Q: What does RPBE at r²SCAN's lattice give for a substitutional B impurity at the Al site complexed with an Al-site vacancy in wurtzite AlN (q = -3, point group C1) (remark: the structure may be metastable in r2SCAN)?
A: The length of the shortest B–N bond at the defect center is 1.516 angstrom.